Ge9Si2C in P3m1, phosphorus atom occupying a silicon lattice site (site 2 of 2), 1/6 substitution / HSE12 / density of states N(E) averaged over approximately E_F ± 0.4 eV: 0.100 states/eV per atom
BaVS3, (110) film, about 11 Å thick / vdW-DF-cx / density of states N(E) averaged over approximately E_F ± 0.2 eV: 0.653 states/eV per atom / spin polarisation near the Fermi level: 68.37 % / highest spin moment of any atom: 0.717 μ_B
Ta6NbCo6 in R-3m / DFT (PBEsol) / volume per atom: 13.8 Å³/atom
La2CuZn4Al3 in P-4m2 / SG4 / density of states N(E) averaged over approximately E_F ± 0.4 eV: 0.495 states/eV per atom